First-principles data

rev-vdW-DF2 run on Mo((CH3)3CN)2(N(CH3)2)2 adsorbed on Mo(321) (remark: some starts fell apart, so it may be short-lived) finished: shortest bond from adsorbate Mo to surface Mo = 2.53 Å, shortest bond from adsorbate N to surface Mo = 2.04 Å, longest C-C bond length within the adsorbate = 1.54 Å, longest Mo-N bond length within the adsorbate = 2.25 Å, longest C-N bond length within the adsorbate = 1.51 Å